{"formula": "tetragonal BaTiO3", "sg": "P4mm", "xc": "HSE06 hybrid DFT", "a_cubic (HSE06) [angstrom]": 3.977, "lowest polar phonon frequency (HSE06) [cm⁻¹, negative if imaginary]": -245, "E_nonpolar − E_polar for the deepest polar minimum (HSE06) [meV per formula unit]": 56.5, "electric polarization P at the bottom of the polar well from the HSE06 hybrid functional [μC/cm2]": 49.1, "Born effective charge of the polar mode in HSE06 [e]": 9.59}